Computed values

Crystal & System & Functional & Remark & CTL (+3/+1) relative to the o-Hf$_{0.5}$Zr$_{0.5}$O$_2$ VBM [eV] \\
\hline
H-decorated V_O near the interface between the (100) face of orthorhombic Hf$_{0.5}$Zr$_{0.5}$O$_2$ and amorphous SiO$_2$ & 1.9 angstroms inside the SiO$_2$ (amorphous) from interface 1 & r²SCAN & one site in one model; the passivant doesn't stay bonded at the defect; a nearby site is lower; a lower state of another sort isn't counted; the same calculation in HSE06 missed its lab check & 0.84 \\